trigonal Cd2ZnSe3 (P3m1, trigonal), In(Cd) center (site 2 of 2), 1/8 substitution; DFT-PBEsol; energy of substitution 0.78 eV
rhombohedral Zr2S3 (R-3, rhombohedral); DFT-PBEsol; mean atomic volume 20.2 Å^3/atom
Co2Pd6Ni (Fmmm), (100) surface, 3.8 Å film; MACE-MPA-0 (machine-learned potential); surface formation energy 1.65 J m-2
tetragonal CaLa4N4(001) slab (I4/m, tetragonal), t_film = 7.9 Å; PET-OMat-S (machine-learned potential); surface formation energy 0.46 J m-2
hexagonal K6AsBi(11-20) slab (P-6m2, hexagonal), t_film = 5.9 Å; DFT-HSE06; computed bandgap 0.39 eV
TaNiGe (Pnma), (100) surface, 9.3 Å film; r2SCAN+rVV10; surface formation energy 3.13 J m-2
Rh2ZnB (Cmcm), (110) surface, 8.4 Å film; DFT-HSE06; computed bandgap 0.00 eV
WMoCr, film, in (100) orientation,, ≈9-Å-thick layer, indices in the ordered crystal's lattice basis; PBEsol+DMFT; largest local d moment surviving at long times in the paramagnet 0.811 μB; max. instantaneous d moment 2.230 μB; m*/m_band 1.276
Cu2Ni2Zn4SiGe (P2/m); r2SCAN+rVV10; N(E) within ~0.4 eV of EF 0.255 states/eV per atom; excess enthalpy over a mechanical mixture of P2/m CuNiZn2Ge and P2/m CuNiZn2Si -1.264 meV/atom
tetragonal RuIr4(110) slab (I4/m, tetragonal), t_film = 4.3 Å; optB88-vdW; work function φ 5.25 eV
monoclinic Au3Ag2Zn2(001) slab (C2/m, monoclinic), t_film = 18.9 Å; DFT-r2SCAN; N(E) within ~0.2 eV of EF 0.298 states/eV per atom
SrLaAgSeTe2 (Cmcm), As substituting for Se, 1 in 6; r2SCAN+rVV10; computed largest spacing between adjacent energy levels near the Fermi level 1.115 eV; computed HOMO-LUMO gap 0.000 eV
monoclinic Ni3Sb2As2(010) slab (P21/c, monoclinic), t_film = 12.7 Å; BLYP; N(E) within ~0.2 eV of EF 0.618 states/eV per atom
cubic V7Ru (Im-3m, cubic), neutral vanadium-on-Ru antisite defect, simulation box of 32 atoms; DFT-HSE06; N(E) within ~0.4 eV of EF 1.058 states/eV per atom
monoclinic RhNiCu2Al4 (C2, monoclinic), Pt(Ni) center, 1/4 substitution; DFT-r2SCAN; a 5.904 angstrom; unit-cell edge length b 11.74 angstrom; lattice parameter c 2.975 angstrom; average nearest-neighbor distance at the 8-coordinate dopant site 2.583 angstrom; relative change in volume per atom 1.424 %
trigonal MgZn7S7Se (P3m1, trigonal), Br(S) center (site 6 of 7), 1/21 substitution; DFT-r2SCAN; a 3.886 angstrom; lattice parameter c 25.43 angstrom; average nearest-neighbor distance at the 4-coordinate dopant site 2.668 angstrom; relative change in volume per atom 2.275 %
Pt7Ni (Fm-3m), Fe substituting for Ni, 1 in 4; r2SCAN+rVV10 (remark: doubtful); energy of substitution -1.05 eV
hexagonal NaICl2(11-20) slab (P63/mmc, hexagonal), t_film = 10.9 Å; DFT-PBEsol; IP 5.77 eV
SiGe (Pmm2), Co substituting for Si (site 3 of 5), 1 in 16; DFT-PBEsol; computed HOMO-LUMO gap 0.000 eV
rhombohedral LiLa2FeO6 (R-3, rhombohedral), Ga(Fe) center, 1/4 substitution; DFT-r2SCAN (remark: not the ground state); energy of substitution 2.51 eV
monoclinic ordered PtS1.5Se0.5 (P2/m, monoclinic); HSE06+D3; computed bandgap 1.02 eV
triclinic Mg5Pd4In4 (P-1, triclinic), Pd(In)[0] center, simulation box of 26 atoms; MS-B86bl; N(E) within ~0.4 eV of EF 0.318 states/eV per atom
orthorhombic SrCaGa4O8 (Imm2, orthorhombic), Sr(i)[0] center, 28 atoms per supercell, pure elements as reference; SevenNet-l3i5 (machine-learned potential); E_f -0.35 eV
tetragonal YNiP2 (I-4m2, tetragonal); MACE-MPA-0 (machine-learned potential); min. optical phonon freq. at Γ (imag. as negative) 125.4 cm-1
tetragonal MgY5Sc4 (P4/mmm, tetragonal), V(Y)[0] center (site 3 of 3), simulation box of 40 atoms; DFT-PBEsol; average outward relaxation of the first-neighbor shell around the defect -0.036 angstrom; maximum atomic displacement in the host lattice 0.141 angstrom
rhombohedral Ti4Zr2C5 (R-3m, rhombohedral); DFT-PBEsol; N(E) within ~0.4 eV of EF 0.469 states/eV per atom
monoclinic RhAg2F8 (C2/m, monoclinic); r2SCAN-L (remark: doubtful: it includes the strain energy of another functional's geometry); E_f -1.42 eV atom⁻¹
tetragonal LaNbPO(100) slab (P4/nmm, tetragonal), t_film = 8.0 Å; MS0; N(E) within ~0.2 eV of EF 0.526 states/eV per atom
trigonal WSi4C5 (P3m1, trigonal), Ge(Si) center (site 2 of 4), 1/16 substitution; GFN1-xTB (tight binding); N(E) within ~0.4 eV of EF 0.158 states/eV per atom
orthorhombic Au3AgSn2 (Cmcm, orthorhombic); r2SCAN+SOC; N(E) within ~0.4 eV of EF 0.363 states/eV per atom
orthorhombic AuInTe2 (Pccm, orthorhombic), 2D sheet, N = 2 layers; PBEsol+D4; electron affinity χ 4.42 eV
chalcopyrite CuBS2, As(B) center, 1/10 substitution; r2SCAN+D3(BJ); energy of substitution 3.03 eV